DFT results

We ran LAK on YGaN$_2$ [P$\bar{4}$m2, no. 115] (under biaxial strain of +1.5% in the (110) plane) and found that its V/N is 15 A^3/atom.